Simulation summary

At the PET-OMat-S (machine-learned potential) level, SnSi7 (Pmm2) shows a volume of 22.0 Å³ per atom.